Task: estimate the r²SCAN result for Y2RuIrIn in Imm2, orthorhombic.
Answer: EFG Vzz (Ir) -14.4 ×10²¹ V/m², EFG asymmetry parameter η at the Ir site 0.44, absolute value of the nuclear quadrupole coupling constant of iridium 284 MHz and frequency of the uppermost Ir NQR line 147 MHz

Task: estimate the r²SCAN result for Y3MgIr2PtZn2 in Amm2, orthorhombic.
Answer: EFG Vzz (Ir) 20.2 ×10²¹ V/m² and EFG asymmetry parameter η at the Ir site 0.37